Computed values

Within r2SCAN+U, Fe5O4F8 (space group No. 65) is found to have a bulk modulus of 107 GPa.